Calculated properties

crystal & symmetry & case & theory & Bader charge of the Fe atom in charge state +3 [e] & Bader charge of the Fe atom in charge state +2 [e] & Bader charge of the Fe atom in charge state +1 [e] & Bader charge of the Fe atom in charge state 0 [e] \\
\hline
ordered Ga$_{0.25}$Al$_{0.75}$P & #215 & point defect Fe$_{i}$, ordered alloy & DFT-r2SCAN & 0.82 & 0.74 & 0.48 & 0.05 \\